Computed values

- 4H-silicon carbide (space group P6<sub>3</sub>mc), P–F complex (P<sub>Si</sub>–F<sub>C</sub>), 4H polytype, +2 charge state, at the C site with 4 Si neighbors at 1.89 Å and the Si site with 4 C neighbors at 1.89–1.90 Å: r2SCAN (remark: such values missed their lab check) initial-state Si 2p core-level binding energy shift relative to the pristine crystal for an atom 4.2 Å from the defect center 0.69 eV
- wurtzite aluminum nitride, Al-site Mo (Mo<sub>Al</sub>), 1 × 10^20 defects per cm^3, each with charge +1 and 2 unpaired electrons, no scattering by free carriers, mean over crystal directions: HSE06 (partly with r2SCAN force constants) + T-matrix and Boltzmann transport (remark: the same calculation in r2SCAN missed its lab check on dopants that give free carriers; the defect's scattering is probably a little low; leaves out scattering by the defect's spin or reorientation) phonon thermal conductivity degradation (T = 300 K) 61 %, excess thermal resistivity at 300 K 4.6 m K/kW
- a free-standing (011) film of 5 cation layers cut from non-polar orthorhombic (Pbcn) HfO2, indexed on a 4.9 × 5.7 × 5.2 Å cell, bare: one-shot HSE06 on r2SCAN+rVV10 orbitals and geometries (remark: not checked against measurements; it may have no barrier to the lower form; only metastable; the k-mesh can miss a band edge) electron affinity measured from the bulk E<sub>C</sub> to the mean of the two surface vacuum levels 1.02 eV
- bare W(110), reaction Si2Cl6 → Si(SiCl3)Cl2* + Cl* at a full inhibitor layer of (dimethylamino)trimethylsilane (bound by SiMe3(NMe2) → SiC5H14N* + ½ H2; 2.0 per nm²), 1.48 nm² cell: r2SCAN+rVV10 (remark: not checked against measurements; from a constrained structure, not a true saddle; the inhibitors move aside, over an unknown barrier; the top may be a constrained point on the way into the layer) saddle-point energy relative to the isolated reactants 0.44 eV, change in transition-state energy on inhibition, inhibited minus uninhibited, most favourable site on each surface 1.18 eV